Simulation summary

NaGeSbTe3 (P3m1) by HSE -> calculated least direct gap 1.36 eV, calculated band gap with spin-orbit coupling 0.79 eV
CdAlSbTe (Pmn21) by HSE -> calculated least direct gap 1.75 eV, calculated band gap with spin-orbit coupling 1.53 eV, density 5.04 g/cm³, energy above competing phases 11 meV/atom
RbGe3NbO9 (P-6c2) by HSE -> calculated least direct gap 5.26 eV, calculated band gap with spin-orbit coupling 5.17 eV, density 4.03 g/cm³, energy above competing phases -17 meV/atom
Ba3AlAs3 (Cmce) by HSE -> calculated least direct gap 1.31 eV